Formula; Space group; Case; Functional; Remark; Result
a-InGaZnO4 (low density, 5.24 g/cc); -; "Ga atom (neighbours O at 1.83, 1.85 and 1.93 Å; H at 1.57 Å; nearest metal Ga at 2.99 Å; 1.57 Å from the defect) at an O vacancy holding two H (charge 0; as two H on metals; the missing O was bonded to 2 Ga and 1 Zn; nearest metals Zn at 1.7 Å, Ga at 2.0 Å, Ga at 2.7 Å, Zn at 2.8 Å and Zn at 3.5 Å)"; r²SCAN; "such values missed their lab check; a learned potential made the glass; includes a lasting rearrangement of the glass; the sign means little, as η is near 1"; "⁷¹Ga NMR quadrupolar coupling parameter C_Q 17.2 MHz; EFG asymmetry parameter η 0.92"
the reaction Al(Me-amd)(C2H5)* → Al(Me-amd)* + C2H5* on Al/Rh-terminated RhAl(110); -; Me-amd: N,N'-dimethylacetamidinate; RPBE//rev-vdW-DF2; this method puts whole depositions too far uphill; ΔE_rxn (species adsorbed separately) -0.27 eV
Mn adatom on free-standing graphene with a divacancy having 4 edge C atoms substituted by N; -; where it lands; r2SCAN+rVV10; -; "QTAIM charge of Mn 1.48 e; Hirshfeld spin moment of Mn 3.18 Bohr magnetons; net magnetic moment (spin) 3 Bohr magnetons; nearest-neighbour Mn–N distance 1.90 Å"
TaN; P-6m2; Ru on N's site; RPBE on r2SCAN geometries; "not checked against measurements; may not be converged with the cell's size"; heat of solution of ruthenium (references: bulk Ru, N2) 9.84 eV
ZrO2; P42/nmc; tetragonal structure, in shear on (010) along [001], other stresses relaxed; r²SCAN; -; "separation of the zirconium–oxygen neighbours most extended by the load when sheared to 5.2% strain 2.554 Å; separation of the zirconium–oxygen neighbours most extended by the load when sheared to 5.7% strain 2.570 Å; separation of the zirconium–oxygen neighbours most extended by the load when sheared to 6.1% strain 2.588 Å; separation of the zirconium–oxygen neighbours most extended by the load when sheared to 7% strain 2.627 Å"
rutile TiO2 with 1 Ba for Ti and 2 interstitial H in 8 formula units; -; lowest arrangement found, stress-free, space group Cm, the ideal rutile cell's axes a ≤ b; PBEsol; "the same calculation in PBEsol on the r2SCAN+rVV10 structure missed its lab check; the rutile cell is partly reconstructed"; "aa component of the electronic dielectric tensor 5.39; ε∞ (E ∥ b) 5.62; high-frequency dielectric constant along c 5.91"
one Mo atom on free-standing graphene with a divacancy whose 4 rim atoms are replaced by N and O in turn; -; at its deepest site; r2SCAN+rVV10; a lower state that displaces an atom of the sheet isn't counted; nearest-neighbour Mo–N distance 2.08 Å
MgO; -; point defect Rh_Mg; r²SCAN; -; "Bader charge of the Rh atom in charge state +3 1.74 e; Bader charge of the Rh atom in charge state +2 1.54 e; Bader charge of the Rh atom in charge state +1 1.22 e; Bader charge of the Rh atom in charge state 0 0.85 e; Bader charge of the Rh atom in charge state -1 0.41 e"
clean (110) facet of Mo; -; "reaction Ru(tmm)(CO)3 → Ru(tmm)(CO)2* + CO* (Ru(tmm)(CO)3 = tricarbonyl(trimethylenemethane)ruthenium) at a full inhibitor layer of (dimethylamino)trimethylsilane (bound by SiMe3(NMe2) → SiC5H14N* + ½ H2; 2.0 per nm²), less one molecule per cell,, 1.54 nm² cell, gas at 10 Pa"; transition-state theory on rev-vdW-DF2//r2SCAN+rVV10; "not checked against measurements; from a constrained structure, not a true saddle; the product can fall back, so it assumes a further step that takes 1 s; with estimated vibrations"; "common logarithm of the net per-site reaction rate in s⁻¹ at 150 °C, competition from other reactions ignored -5.2; common logarithm of the net per-site reaction rate in s⁻¹ at 250 °C, competition from other reactions ignored -4.1; common logarithm of the net per-site reaction rate in s⁻¹ at 350 °C, competition from other reactions ignored -3.4"
aqueous Zr-O scission with HF2⁻ as the etching species (Zr(OH)3-OZr(OH)3 cluster for ZrO2); -; 3 further explicit waters, etchant at 1 mol/L, a path on which the metal first binds the new group; LC-ωPBE-D3(BJ)/SMD//B3LYP-D4; "this method missed its lab check; the change with temperature is unreliable; the metal has fewer neighbors than in many solids, so may react far more easily than its film; the metal may hold too few waters; ωB97M-V's barriers on metals are below measured ones; forms with a further bridge, which can be much lower, were left out"; log10 k (Eyring, per bond, k in s⁻¹, 80 °C, 1 M etchant) 5.4
reaction chd* → cyclo[CH2CHCHCHCHCH]* + H* on Si-terminated tetragonal MoSi2(112); -; chd: 1,3-cyclohexadiene; optB88-vdW//rev-vdW-DF2; not checked against measurements; ΔE_rxn (species adsorbed separately) 0.08 eV
the aqueous cleavage of the Si-Si bond of Si(OSiH3)2(SiH3)-SiH3 (a cluster model of silicon under its native oxide) by HF2⁻; -; 3 further explicit waters, etchant at 1 mol/L, associative path; PBE0-D3(BJ)/SMD//B3LYP-D4; "this method missed its lab check; the change with temperature is unreliable; B3LYP-D4 and ωB97M-V disagree, so the saddle may be misplaced"; log10 k (Eyring, per bond, k in s⁻¹, 80 °C, 1 M etchant) 1.3